First-principles data

Calculations on Li2YReO6 in R3 with r2SCAN, for one domain at 0 K yield a size of the longitudinal piezoelectric coefficient d along c of 5.0 pC/N.
With the Bethe-Salpeter equation (on r2SCAN's bands), we obtain for Na2SnSe3 in Cmc21 a binding energy of the lowest singlet exciton by the Bethe-Salpeter equation of 0.350 eV and a separation of the lowest singlet from the first that isn't dark of 0.000 meV.